Computed values

We ran DFT-r2SCAN on a neutral Cu vacancy in Ba4Cu3O6Se (Im-3m) (28-atom cell) and found that its mean outward shift of the defect site's first shell of neighbours is 0.166 Å and its largest shift of a host atom is 0.166 Å.
We ran DFT-HSE06 on a Fr_Rb[0] center in orthorhombic RbFrSb3 (No. 69) (30-atom cell) and found that its mean outward shift of the defect site's first shell of neighbours is 0.065 Å and its largest shift of a host atom is 0.098 Å.